According to r2SCAN on r2SCAN+rVV10 geometries, a surface O atom (bonded to Si, and to B of the adsorbate; 0.9 Å below the adsorbate-free surface's top heavy atom) beside reacted BF3 (split into BF2 (on O) and F (on Si)) on dehydrated a-SiO2 surface carrying free OH groups (1.4 per nm²) alongside strained, exposed Si atoms (at a coverage of 0.69/nm²) (remark: one small patch, and a learned potential made the glass; the surface is metastable, as it has a lower form; other products may be lower) has a ground-state QTAIM charge of O of -1.60 e and a Bader charge on O in the core-hole state, including the charge of the hole of -0.89 e.